## TiNbNi8Ga2 (space group P-1)
r2SCAN+rVV10 results
excess enthalpy over a mechanical mixture of C2/m TiNi₄Ga and C2/m NbNi₄Ga: -0.539 meV per atom